According to r²SCAN, Hf5Al2C3 [R-3m, no. 166] has a highest phonon frequency of 669 cm-1, a mean phonon frequency of 292 cm-1, a Debye temperature of the mean phonon frequency of 560 K, a widest phonon gap of 171 cm-1, a zero point energy of 54.2 meV/atom and an isochoric specific heat at 298 K of 0.208 J/(g K).

According to r2SCAN + SOC, electrons in the conduction band of K2PbCr2O8 [R-3m, no. 166] has a Seebeck coefficient at 900 K (doping 1e+18 per cm³) of -719 μV/K, a Seebeck coefficient at 900 K (doping 1e+19 per cm³) of -521 μV/K, a Seebeck coefficient at 900 K (doping 1e+20 per cm³) of -323 μV/K and a Seebeck coefficient at 900 K (doping 1e+21 per cm³) of -136 μV/K.